Simulation summary

## tetragonal Ta5WFe4 (P4/mmm, No. 123), under 3 GPa pressure
HISS results
calculated energy band gap: 0.00 eV

## monoclinic Al2B4SbAs5 (Cm, No. 8)
DFT (r2SCAN) results
calculated energy band gap: 0.00 eV

## tetragonal CdZnTe2 (P-4m2, No. 115), +3% uniaxial strain parallel to [110]
hybrid DFT (HSE06) results
calculated energy band gap: 1.65 eV

## hexagonal TiZnAl (P6_3/mmc, No. 194), -1% uniaxial strain parallel to [1-100]
DFT (LDA) results
calculated energy band gap: 0.00 eV

## C8H9NTe (P-1)
rVV10 results
calculated energy band gap: 1.47 eV

## trigonal Ir2CoPdSi2 (P3m1, No. 156), -2% isotropic strain within the (0001) plane
HSEsol results
calculated energy band gap: 0.00 eV

## Mg4IrPtAl2 (P-6m2), -1% biaxial strain in the (0001) plane
HSEsol results
calculated energy band gap: 0.00 eV

## Hg3MgS4 (Amm2)
HSE12 results
calculated energy band gap: 1.46 eV

## trigonal HfNbPtS6 (P3m1, No. 156), -4.5% biaxial strain parallel to (0001), zero out-of-plane strain
HSE06+D3(BJ) results
calculated energy band gap: 0.00 eV

## InGa5AsP5 (P3m1)
r2SCAN0 results
calculated energy band gap: 2.14 eV

## cubic Ir7Sb (Fm-3m, No. 225)
DFT (LDA) results
calculated energy band gap: 0.00 eV

## monoclinic C2N4O4S3 (C2/c, No. 15), under 1.5 GPa pressure
HSE06+D3 results
calculated energy band gap: 2.63 eV

## monoclinic KHF2 (C2/m, No. 12), in the unit cell of TlHF2
N12 results
calculated energy band gap: 6.89 eV

## tetragonal Nb4CrOsB4 (P4/m, No. 83)
hybrid DFT (HSE06) results
calculated energy band gap: 0.00 eV

## triclinic C3Te8 (P-1, No. 2), under 1 GPa pressure
HSE06+D3 results
calculated energy band gap: 0.72 eV

## orthorhombic La3Cd4 (Immm, No. 71), in the unit cell of La3Ga4
hybrid DFT (HSE06) results
calculated energy band gap: 0.00 eV

## Pb4GaTaO8 (Cmmm)
mBJ results
calculated energy band gap: 2.72 eV

## tetragonal Ba4Ir4Ga2SiGe (I4mm, No. 107), in the unit cell of Ca4Ir4Ga2SiGe
DFT-PBEsol results
calculated energy band gap: 0.00 eV

## rhombohedral PbAt2 (R-3m, No. 166)
DD-r2SCANH results
calculated energy band gap: 2.52 eV

## monoclinic Mo2NbPtSe8 (P2/m, No. 10), under 2 GPa pressure
hybrid DFT (HSE06) results
calculated energy band gap: 0.00 eV

## monoclinic CuAg5Sn2 (Pm, No. 6), -1.5% uniaxial strain parallel to [001]
DFT (LDA) results
calculated energy band gap: 0.00 eV

## YZrSbO6 (P-31c)
HSE12 results
calculated energy band gap: 6.00 eV

## orthorhombic TaMoAsP (Imm2, No. 44)
MS-B86bl results
calculated energy band gap: 0.00 eV

## monoclinic C2H6Zn (P2_1/c, No. 14), under 2 GPa pressure
GW (G0W0@r2SCAN) results
calculated energy band gap: 6.31 eV

## monoclinic ZrTi2Ta6 (C2/m, No. 12)
DFT (r2SCAN) results
calculated energy band gap: 0.00 eV

## orthorhombic TiTaRe3 (Fmm2, No. 42), -1.2% isotropic strain within the (001) plane
DFT-PBEsol results
calculated energy band gap: 0.00 eV

## orthorhombic CoPt2AgAl4 (Pmmm, No. 47)
hybrid DFT (HSE06) results
remark: doubtful: it relaxed to a cell whose proportions differ from the given one's by over 8%
calculated energy band gap: 0.00 eV

## orthorhombic Y8P4TeSe3 (Imm2, No. 44), under 0.5 GPa pressure
AM05 results
calculated energy band gap: 0.00 eV

## trigonal CsPbInCl6 (P312, No. 149), -0.75% isotropic strain within the (0001) plane
PBEsol+D3(BJ) results
calculated energy band gap: 3.36 eV

## Sb3As5O14 (P-1)
hybrid DFT (HSE06) results
calculated energy band gap: 3.43 eV

## monoclinic VNbCN (C2/m, No. 12), under 3 GPa pressure
DFT-PBEsol results
calculated energy band gap: 0.00 eV

## monoclinic SnGeSi4C4 (Cm, No. 8), -3.6% isotropic strain within the (010) plane
hybrid DFT (HSE06) results
calculated energy band gap: 0.00 eV